First-principles data

gallium mononitride, (v_N–B_Ga) defect complex, spin magnetic moments of 1 and 0 μB in charge states +2 and +1, respectively, metastable in charge state +1 by DD-r²SCAN (remark: one charge is never the lowest (negative U); from an extrapolated curve; such barriers missed their lab check, and real ones can be far lower) → classical electron-capture energy barrier from the crossing of the configuration-coordinate curves, initial charge +2 0.83 eV
monoclinic hafnium(IV) oxide in #14, (Li_i–Ti_Hf) defect complex, overall spin moment 0 μB when the defect charge is +1, 1 μB when it is 0 by HISS (remark: from an extrapolated curve; such barriers missed their lab check, and real ones can be far lower) → classical electron-capture energy barrier from the crossing of the configuration-coordinate curves, initial charge +1 0.63 eV
4H-SiC in P63mc, vacancy of Si next to interstitial O, on the quasi-cubic site of Si, net spin 1 μB at charge -1 and 0 μB at charge -2, in a metastable form at charge -1 by DD-r²SCAN (remark: the same atoms are lower as another defect; such barriers missed their lab check, and real ones can be far lower) → classical electron-capture energy barrier from the crossing of the configuration-coordinate curves, initial charge -1 0.07 eV, nonradiative electron capture barrier in the Marcus approximation, charge state -1 before capture 0.05 eV